Calculated properties

## O-covered Ag(111) at a coverage of 6.9 O atoms/nm², starting from the clean surface, A = 0.86 nm² per surface cell
r²SCAN+rVV10 results
remark: a rebuilt layer, which a real surface needn't reach; from a provisional projection
avg. ICOHP(Ag–Ag) of intact backbonds before modification (lifted surface Ag bound to 2 added O): -0.67 eV
average ICOHP of the intact back bonds to Ag after modification, for a lifted surface Ag atom bonded to 2 added O: -0.37 eV